First-principles data

[a mean-field microkinetic model on r²SCAN+rVV10//rev-vdW-DF2 (worse than guessing on published processes)] Co(CO)3(NO)/SiH3CH3 thermal ALD of CoSi2 (Co(CO)3(NO) dosed first) on Si-terminated CoSi2(111), doses: 10 Pa for 2 s then 100 Pa for 10 s, with 5 s purges (remark: this model missed its lab check; the model has no sink for the precursor's carbon, so any that stays limits growth; saturation is unsure, as dense layers rebuild the surface; no growth of CoSi2, with solid C favoured; that may be false, as this functional puts deposition too far uphill; not yet steady): net Co growth per cycle (300 °C) = 0.012 atoms/nm², net Si growth per cycle (300 °C) = 0.024 atoms/nm²